DFT results

With r2SCAN with HSE06's shift, we obtain for amorphous 51.4Ta₂O₅·23.4Al₂O₃·12.1La₂O₃·13.1SiO₂ (remark: a learned potential made the glass) a calculated optical gap E_opt from Tauc extrapolation of 4.95 eV and a refractive index n at λ = 633 nm of 1.948. Calculations on amorphous Ge50Se31Te19 with r2SCAN+rVV10 (remark: a learned potential made the glass) yield a volumetric mass density of 5.091 g cm⁻³, an E of 30.9 GPa, a mean coordination number (MCN) of 3.01, an avg. bond length of 2.585 angstrom and a formation energy per atom of -0.0464 eV atom⁻¹. Calculations on amorphous Hf₀.₇₄Al₀.₁₈La₀.₀₈O₁.₂₄₇N₀.₄₁₆ with r2SCAN (remark: a learned potential made the glass) yield a static dielectric constant ε0 of 19.2. Calculations on amorphous 73.9SiO₂·17.4CaO·8.7P₂O₅ with r2SCAN with HSE06's shift (remark: a learned potential made the glass) yield a calculated optical gap E_opt from Tauc extrapolation of 7.14 eV and a refractive index n at λ = 633 nm of 1.490. Calculations on amorphous Hf74Mg19Al7 oxide with r2SCAN (remark: a learned potential made the glass) yield a static dielectric constant ε0 of 17.7. With r2SCAN with HSE06's shift, we obtain for amorphous Ge₂₄As₄₂Te₃₄ (remark: a learned potential made the glass) a refractive index n at λ = 1550 nm of 4.269. With r2SCAN+rVV10, we obtain for amorphous Si₃₈C₁₁N₂₇H₂₄ (at.%, 2.202 g/cm3) (remark: a learned potential made the glass) an E of 123 GPa, an avg. bond length of 1.822 angstrom, a formation energy per atom of -0.469 eV atom⁻¹ and a calculated pressure of -2.6 GPa. Calculations on amorphous Zr61Al39 oxide with r2SCAN (remark: a learned potential made the glass) yield a static dielectric constant ε0 of 18.8. With r2SCAN+rVV10, we obtain for amorphous Si₃₆Se₆₄ (remark: a learned potential made the glass) a volumetric mass density of 3.205 g cm⁻³, an E of 13.1 GPa, a mean coordination number (MCN) of 2.72, an avg. bond length of 2.295 angstrom and a formation energy per atom of -0.378 eV atom⁻¹. Calculations on amorphous Si₀.₇Ca₀.₃O₀.₉₅₉N₀.₄₉₄ with r2SCAN with HSE06's shift (remark: a learned potential made the glass) yield a calculated optical gap E_opt from Tauc extrapolation of 5.58 eV and a refractive index n at λ = 633 nm of 1.746. Calculations on amorphous 60.4SnO₂·13.6In₂O₃·21.3SiO₂·4.7Al₂O₃ with r2SCAN with HSE06's shift (remark: a learned potential made the glass) yield a refractive index n at λ = 633 nm of 1.967. With a learned potential, we obtain for amorphous Si₀.₉₃Y₀.₀₇O₁.₂₆₄N₀.₄₆₇ a volumetric mass density of 2.692 g cm⁻³, a number density of atoms of 74.94 atoms/nm³ and an average cation coordination of 4.135. Calculations on amorphous 35.2Ga₂O₃·21.1Al₂O₃·28.1ZnO·15.6SiO₂ with r2SCAN+rVV10 (remark: a learned potential made the glass) yield a volumetric mass density of 4.342 g cm⁻³, an E of 108 GPa, an average cation CN of 4.40, an avg. bond length of 1.858 angstrom and a formation energy per atom of -2.38 eV atom⁻¹. With r2SCAN, we obtain for amorphous Si₀.₂₈Sr₀.₂₆Al₀.₂₃Zr₀.₂₃O₀.₇₄₆N₀.₅₈₆ (remark: a learned potential made the glass) a static dielectric constant ε0 of 12.7. With r2SCAN+rVV10, we obtain for amorphous silicon magnesium oxynitride (Mg/(Si+Mg) = 0.44, N/(N+O) = 0.43) (remark: a learned potential made the glass) a volumetric mass density of 2.882 g cm⁻³, an E of 147 GPa, an average cation CN of 4.31, an avg. bond length of 1.875 angstrom and a formation energy per atom of -2.17 eV atom⁻¹. Calculations on amorphous 24.1Al₂O₃·21.9La₂O₃·40.9HfO₂·13.1ZrO₂ with r2SCAN+rVV10 (remark: a learned potential made the glass) yield a volumetric mass density of 6.311 g cm⁻³, an E of 116 GPa, an average cation CN of 5.92, an avg. bond length of 2.179 angstrom and a formation energy per atom of -3.59 eV atom⁻¹. Calculations on Co₆₆Si₅B₂₉ glass with r2SCAN (remark: a learned potential made the glass) yield a volumetric mass density of 7.843 g cm⁻³, a mean coordination number (MCN) of 11.8, an avg. bond length of 2.350 angstrom and a formation energy per atom of -0.0461 eV atom⁻¹. Calculations on amorphous Ge₇Sb₂₇Te₆₆ with r2SCAN with HSE06's shift (remark: a learned potential made the glass) yield a refractive index n at λ = 1550 nm of 4.938. Calculations on amorphous Ge34Ga24Se42 with r2SCAN (remark: a learned potential made the glass) yield a static dielectric constant ε0 of 17.1. Calculations on amorphous 42.9La₂O₃·47.1SiO₂·10TeO₂ with r2SCAN with HSE06's shift (remark: a learned potential made the glass) yield a calculated optical gap E_opt from Tauc extrapolation of 4.92 eV and a refractive index n at λ = 633 nm of 1.900. With r2SCAN with HSE06's shift, we obtain for amorphous Si₀.₄Al₀.₃₁Hf₀.₂₉O₁.₅₈₁N₀.₁₇₆ (remark: a learned potential made the glass) a calculated optical gap E_opt from Tauc extrapolation of 4.91 eV and a refractive index n at λ = 633 nm of 1.784. With r2SCAN, we obtain for amorphous 67SnO₂·19ZnO·14GeO₂ (remark: a learned potential made the glass) a static dielectric constant ε0 of 14.6. Calculations on amorphous (In₂O₃)₀.₃₃₃(SnO₂)₀.₃₈₇(ZnO)₀.₂₈ with r2SCAN (remark: a learned potential made the glass) yield a static dielectric constant ε0 of 15.4. With HSE06, we obtain for amorphous Si₂₀Se₈₀ (at.%) (remark: a learned potential made the glass) a calculated electronic gap not counting tail states of 2.55 eV.